{"formula": "Sr2MgPd3Al4", "sg": "P-4m2", "xc": "DFT-r2SCAN", "average atomic basin volume of strontium from Bader analysis [Å3]": 18.8, "average atomic basin volume of magnesium from Bader analysis [Å3]": 7.6, "average atomic basin volume of palladium from Bader analysis [Å3]": 32.9, "average atomic basin volume of aluminum from Bader analysis [Å3]": 16.5}
{"formula": "GdCuSi", "sg": "P63/mmc", "xc": "DFT-r2SCAN", "average atomic basin volume of gadolinium from Bader analysis [Å3]": 17.6, "average atomic basin volume of copper from Bader analysis [Å3]": 17.1, "average atomic basin volume of silicon from Bader analysis [Å3]": 22.6}
{"formula": "C16H12Cl2O3", "sg": "Cc", "xc": "r²SCAN+rVV10", "average atomic basin volume of carbon from Bader analysis [Å3]": 9.5, "average atomic basin volume of hydrogen from Bader analysis [Å3]": 5.5, "average atomic basin volume of oxygen from Bader analysis [Å3]": 16.2, "average atomic basin volume of chlorine from Bader analysis [Å3]": 33.1}
{"formula": "SrSc4Au5", "sg": "P4/mmm", "xc": "DFT-r2SCAN", "average atomic basin volume of strontium from Bader analysis [Å3]": 18.9, "average atomic basin volume of scandium from Bader analysis [Å3]": 11.0, "average atomic basin volume of gold from Bader analysis [Å3]": 28.9}
{"formula": "Hf2Be17", "sg": "R-3m", "xc": "DFT-r2SCAN", "average atomic basin volume of hafnium from Bader analysis [Å3]": 14.1, "average atomic basin volume of beryllium from Bader analysis [Å3]": 4.8}
{"formula": "TaRuSi", "sg": "Pnma", "xc": "DFT-r2SCAN", "average atomic basin volume of tantalum from Bader analysis [Å3]": 13.8, "average atomic basin volume of ruthenium from Bader analysis [Å3]": 17.2, "average atomic basin volume of silicon from Bader analysis [Å3]": 12.8}
{"formula": "C15H12N4O4S", "sg": "P-1", "xc": "r²SCAN+rVV10", "average atomic basin volume of carbon from Bader analysis [Å3]": 9.7, "average atomic basin volume of hydrogen from Bader analysis [Å3]": 5.8, "average atomic basin volume of oxygen from Bader analysis [Å3]": 16.3, "average atomic basin volume of nitrogen from Bader analysis [Å3]": 12.1, "average atomic basin volume of sulfur from Bader analysis [Å3]": 23.1}
{"formula": "K2Zn2Si8O19", "sg": "C2", "xc": "DFT-r2SCAN", "average atomic basin volume of potassium from Bader analysis [Å3]": 19.8, "average atomic basin volume of zinc from Bader analysis [Å3]": 10.9, "average atomic basin volume of silicon from Bader analysis [Å3]": 2.7, "average atomic basin volume of oxygen from Bader analysis [Å3]": 17.5}
{"formula": "PuHfF7", "sg": "P21", "xc": "r²SCAN+U", "average atomic basin volume of plutonium from Bader analysis [Å3]": 17.8, "average atomic basin volume of hafnium from Bader analysis [Å3]": 9.8, "average atomic basin volume of fluorine from Bader analysis [Å3]": 16.2}
{"formula": "CaLaZn4", "sg": "Immm", "xc": "DFT-r2SCAN", "average atomic basin volume of calcium from Bader analysis [Å3]": 14.8, "average atomic basin volume of lanthanum from Bader analysis [Å3]": 23.9, "average atomic basin volume of zinc from Bader analysis [Å3]": 23.8}
{"formula": "Ti2MoZn", "sg": "P4/mmm", "xc": "DFT-r2SCAN", "average atomic basin volume of titanium from Bader analysis [Å3]": 11.0, "average atomic basin volume of molybdenum from Bader analysis [Å3]": 21.8, "average atomic basin volume of zinc from Bader analysis [Å3]": 17.8}
{"formula": "Y2ScAg2", "sg": "P4/mbm", "xc": "DFT-r2SCAN", "average atomic basin volume of yttrium from Bader analysis [Å3]": 18.1, "average atomic basin volume of scandium from Bader analysis [Å3]": 21.0, "average atomic basin volume of silver from Bader analysis [Å3]": 33.7}
{"formula": "PtIn10Se10", "sg": "Pbam", "xc": "r²SCAN+rVV10", "average atomic basin volume of platinum from Bader analysis [Å3]": 27.3, "average atomic basin volume of indium from Bader analysis [Å3]": 21.6, "average atomic basin volume of selenium from Bader analysis [Å3]": 31.4}
{"formula": "K2Pb(BO3)2", "sg": "R-3m", "xc": "DFT-r2SCAN", "average atomic basin volume of potassium from Bader analysis [Å3]": 17.7, "average atomic basin volume of lead from Bader analysis [Å3]": 13.3, "average atomic basin volume of boron from Bader analysis [Å3]": 1.7, "average atomic basin volume of oxygen from Bader analysis [Å3]": 15.5}
{"formula": "TiCrNi6", "sg": "P-6m2", "xc": "DFT-r2SCAN", "average atomic basin volume of titanium from Bader analysis [Å3]": 8.8, "average atomic basin volume of chromium from Bader analysis [Å3]": 9.8, "average atomic basin volume of nickel from Bader analysis [Å3]": 11.8}
{"formula": "C9H14Br4", "sg": "P-1", "xc": "r²SCAN+rVV10", "average atomic basin volume of carbon from Bader analysis [Å3]": 7.8, "average atomic basin volume of hydrogen from Bader analysis [Å3]": 6.2, "average atomic basin volume of bromine from Bader analysis [Å3]": 34.6}
{"formula": "Ba5CaAg4", "sg": "C2/m", "xc": "DFT-r2SCAN", "average atomic basin volume of barium from Bader analysis [Å3]": 46.6, "average atomic basin volume of calcium from Bader analysis [Å3]": 20.6, "average atomic basin volume of silver from Bader analysis [Å3]": 41.6}
{"formula": "Pt3Zn8", "sg": "C2/m", "xc": "DFT-r2SCAN", "average atomic basin volume of platinum from Bader analysis [Å3]": 20.1, "average atomic basin volume of zinc from Bader analysis [Å3]": 11.7}
{"formula": "La2Au6Al3", "sg": "R-3c", "xc": "DFT-r2SCAN", "average atomic basin volume of lanthanum from Bader analysis [Å3]": 21.4, "average atomic basin volume of gold from Bader analysis [Å3]": 25.6, "average atomic basin volume of aluminum from Bader analysis [Å3]": 8.6}
{"formula": "Cs5ReO6", "sg": "C2/m", "xc": "DFT-r2SCAN", "average atomic basin volume of cesium from Bader analysis [Å3]": 32.8, "average atomic basin volume of rhenium from Bader analysis [Å3]": 8.9, "average atomic basin volume of oxygen from Bader analysis [Å3]": 15.1}
{"formula": "Ca4Pu3ZrN8", "sg": "R-3m", "xc": "DFT-r2SCAN", "average atomic basin volume of calcium from Bader analysis [Å3]": 12.2, "average atomic basin volume of plutonium from Bader analysis [Å3]": 16.6, "average atomic basin volume of zirconium from Bader analysis [Å3]": 11.6, "average atomic basin volume of nitrogen from Bader analysis [Å3]": 15.5}
{"formula": "LaCu2Zn", "sg": "R3m", "xc": "DFT-r2SCAN", "average atomic basin volume of lanthanum from Bader analysis [Å3]": 24.8, "average atomic basin volume of copper from Bader analysis [Å3]": 17.3, "average atomic basin volume of zinc from Bader analysis [Å3]": 18.4}
{"formula": "SmMg2Cu9", "sg": "P63/mmc", "xc": "DFT-r2SCAN", "average atomic basin volume of samarium from Bader analysis [Å3]": 17.7, "average atomic basin volume of magnesium from Bader analysis [Å3]": 6.3, "average atomic basin volume of copper from Bader analysis [Å3]": 15.8}
{"formula": "Sr3TeS2", "sg": "P-3m1", "xc": "r²SCAN+rVV10", "average atomic basin volume of strontium from Bader analysis [Å3]": 19.5, "average atomic basin volume of tellurium from Bader analysis [Å3]": 48.4, "average atomic basin volume of sulfur from Bader analysis [Å3]": 37.3}